Computed values

LAK on r2SCAN geometries run on amorphous InGaZnO₄ generated with a cooling rate of 3 K/ps, O atom (bonded to 3 In and 1 Zn; 3.29 Å from the defect) at interstitial H (charge -1; as H on metal; nearest metals In at 1.8 Å, Ga at 1.9 Å, Ga at 2.5 Å, Ga at 2.8 Å and In at 3.8 Å) (remark: such values missed their lab check; a learned potential made the glass; usually not the lowest form at this charge; includes a lasting rearrangement of the glass) finished: ¹⁷O quadrupolar coupling constant C_Q = -2.76 MHz